When C15 HfMo2(111) is calculated with DFT (r2SCAN), the surface energy is 3.02 J/m2.
We ran DFT (r2SCAN) on Ca4ZnSi3(001) (Imm2, #44) and found that its surface energy is 0.51 J/m2.